We ran r2SCAN on CoNiP6 (space group C2/m, #12) and found that its formation energy is -0.4 eV/atom.